Q: What does DFT (r2SCAN) give for MgCdZnO3 (P3m1)?
A: The formation energy is -1.9 eV/atom.

Q: What does PBE+D3(BJ) give for AsP2 (C2/m, #12)?
A: The formation energy is 0.1 eV/atom.

Q: What does DFT (PBE) give for Er2La3Mn2 (C2/c, #15)?
A: The formation energy is 0.2 eV/atom.

Q: What does rev-vdW-DF2 give for In2NP (P-3m1)?
A: The formation energy is 0.4 eV/atom.